Simulation summary

According to r2SCAN+rVV10, the band of the bend of OH bonded to Si (mixed with the Si-O stretch of OH bonded to Si; motion of the slab's own bonds; the higher in wavenumber of 2 such; one mode per cell) at the reacting site after the step O-H* + MoOCl4 → O-MoOCl3* + HCl on hydroxylated α-cristobalite SiO2(101) (single silanols, 4.9 OH/nm²) (1.6 nm² supercell) (remark: not checked against measurements; the product may have lower forms) has an I_IR per cell (E ⊥ surface) of 3.6 km/mol.